| crystal | system | method | remark | result |
|---|---|---|---|---|
| gaseous CoF⁺ | quartet, cation of: cobalt monofluoride | ωB97X-D3(BJ) | - | zero point energy (ZPE) 0.048 eV; harmonic frequency 770 cm-1 |
| gaseous GeH2(tBu)⁺ | singlet, cation of: (tert-butyl)dihydridogermanium | ωB97X-D3(BJ) | - | zero point energy (ZPE) 3.722 eV |
| gaseous CHBr | name: bromomethylene | ωB97X-D3(BJ) | a ground state's spin is unsure | zero point energy (ZPE) 0.294 eV |
| gaseous PdCl2(PMe3) | name: dichloro(trimethylphosphine)palladium | ωB97X-D3(BJ) | - | zero point energy (ZPE) 3.237 eV |